DFT results

ZrHfO₄ (P2₁/m), +1.2% biaxial strain in the (010) plane | PET-OMat-S (machine-learned potential) | cell volume per atom 11.6 Å^3/atom
Al₃Cu (R3̄m), +0.5% biaxial strain in the (11-20) plane | PET-OMat-S (machine-learned potential) | cell volume per atom 15.1 Å^3/atom
InSc₄YN₆ (Cm), -1.5% uniaxial strain along [010] | DFT-PBEsol | calculated lowest direct bandgap 0.428 eV
InGa₂P₃ (P3m1), -2.25% biaxial strain in the (0001) plane, other dimensions held | optB88-vdW | directional harmonic mean hole mass ⟨1/mh*⟩⁻¹ 0.223 m0
fluorite CdF₂ (Fm3̄m) | DFT-r2SCAN | static dielectric constant κ 7.9 [experimental value: static permittivity = 8.33 (300 K, at 0.1-10 MHz)]
antifluorite Mg₂Ge (Fm3̄m), at 0.5 GPa | HSE06@PBE | calculated lowest direct bandgap 1.788 eV [experimental value: Mg2Ge (fluorite, Fm-3m) at ambient pressure: smallest direct gap = 1.6 eV (Γ15 to Γ1 transition, from optical spectra)]
BiAlSr₂O₆ (Fm3̄m), at 6 GPa | MACE-MPA-0 (machine-learned potential) | cell volume per atom 12.6 Å^3/atom
SnCdO₂ (P4mm), on the lattice of MgSnO2 | HSE06@PBE | calculated E_gap 1.09 eV
Al3PAs2 (I-4m2) | PET-OMat-S (machine-learned potential) | cell volume per atom 22.6 Å^3/atom
CoLi₈O₆ (P6₃cm) | DFT-PBE | cell volume per atom 9.6 Å^3/atom
Sn₂AuPd₃ (P3̄m1), +2% uniaxial strain along [1-100] | LAK | density of states within about 0.2 eV of the Fermi energy 0.341 states/eV per atom
NiAuMnGe (F4̄3m) | DFT-PBEsol | formation enthalpy 0.05 eV per atom
SbGa₃P₄ (R3m) | DFT-PBEsol | formation enthalpy -0.13 eV per atom
HfZrSnS6, sheet, +2.4% biaxial strain in its plane | DFT-PBE | mean nearest-neighbour distance 2.587 Å | geometric thickness (center to center of the outermost atoms) 2.839 Å | minimum first-shell distance around Hf 2.580 Å | maximum distance from Hf to its first-shell neighbors 2.580 Å
Rb₃NaH₄ (Pmmm), Pmm2 order | DFT-r2SCAN | energy relative to the Pmmm ordering 0.000 meV per atom
BiSbTe₃, 2D sheet, +3% biaxial strain in its plane | DFT-PBEsol (remark: doubtful) | directional harmonic mean hole mass ⟨1/mh*⟩⁻¹ 0.338 m0